## gaseous ZrI, name: zirconium monoiodide
ωB97M-V//ωB97X-D3(BJ) results
remark: a ground state's spin is unsure
cation relaxation energy (E_relaxed − E_neutral geometry): -0.05 eV
anion energy change on optimisation from the neutral molecule's geometry: -0.10 eV

## gaseous GaEt3, name: triethylgallium (TEGa)
ωB97M-V//ωB97X-D3(BJ) results
cation relaxation energy (E_relaxed − E_neutral geometry): -0.90 eV

## gaseous SeCl(NH2), name: amidochloroselenium
ωB97M-V//ωB97X-D3(BJ) results
cation relaxation energy (E_relaxed − E_neutral geometry): -0.37 eV

## gaseous SiCl2(OMe2), name: dichloro(dimethyl ether)silicon
ωB97M-V//ωB97X-D3(BJ) results
cation relaxation energy (E_relaxed − E_neutral geometry): -0.87 eV